Computed values

According to MEAM (force field), Cu3Au-type PdCu3 (+2% biaxial strain in the (111) plane, other dimensions held) has a wavenumber of the lowest-lying optical phonon at the Brillouin zone centre (negative if imaginary) of 110.8 cm-1.
According to DFT-LDA, boron nitride (#187) (-1.6% biaxial strain in the (0001) plane) has a wavenumber of the lowest-lying optical phonon at the Brillouin zone centre (negative if imaginary) of 43.02 cm-1.
At the GFN1-xTB (tight binding) level, carbon (#227) (-1.5% biaxial strain in the (001) plane) shows a wavenumber of the lowest-lying optical phonon at the Brillouin zone centre (negative if imaginary) of 1346 cm-1.
At the MACE-MPA-0 (machine-learned potential) level, HfGeSi2O8 (#156) shows a wavenumber of the lowest-lying optical phonon at the Brillouin zone centre (negative if imaginary) of -143.4 cm-1.
According to PET-OMat-S (machine-learned potential), Ti2RuNiSi2 (#11) has a wavenumber of the lowest-lying optical phonon at the Brillouin zone centre (negative if imaginary) of 109.5 cm-1.
At the PET-OMat-S (machine-learned potential) level, HfO2 (Pa-3) shows a wavenumber of the lowest-lying optical phonon at the Brillouin zone centre (negative if imaginary) of -110.8 cm-1.
According to PET-OMat-S (machine-learned potential), NbV3Si4 (#47) has a wavenumber of the lowest-lying optical phonon at the Brillouin zone centre (negative if imaginary) of -128.1 cm-1.
According to DFT (PBE), ordered Sn0.2Si0.8C (#119) has a wavenumber of the lowest-lying optical phonon at the Brillouin zone centre (negative if imaginary) of 139.8 cm-1.